Calculated properties

With G0W0 with the Bethe-Salpeter equation (from r²SCAN), we obtain for LiBe4In4Al5Si6N20 (Pc, #7) a G0W0-BSE energy of the first direct exciton of 4.88 eV and a calculated exciton binding energy Eb accounted for in the optical band gap of 0.24 eV.
With r2SCAN, we obtain for ZnGa2ZrN4 (Pmn2_1, #31) (treated as non-magnetic) a mean atomic volume of 12.5 Å³/atom.
Calculations on NaSr5Ni5O15 (C2) with r²SCAN+U yield a calculated Eg of 1.47 eV.
Calculations on CrMo2O6 (Pnnm) with r²SCAN+U yield a largest site-resolved magnetic moment of 2.45 Bohr magnetons, a volume magnetization μ0M of 0.71 T, a modulus of the electron spin polarization P(EF) of 100 % and an energetic preference for ferromagnetism over the lowest-lying alternative ordering of 15 meV per magnetic atom.
Calculations on ScRuMoO6 (P4_2nm, #102) with r2SCAN yield a net magnetic moment μ of 0.11 Bohr magnetons per atom.
With r²SCAN+rVV10, we obtain for IrO3F (P2_1/c, #14) a mean atomic volume of 12.2 Å³/atom.
With r²SCAN+rVV10, we obtain for RuSiO5 (P2, #3) a formation energy per atom of -1.79 eV atom⁻¹.
Calculations on Sr2Fe3As2O2 (I4/mmm, #139) with r2SCAN yield a net magnetic moment μ of 0.00 Bohr magnetons per atom.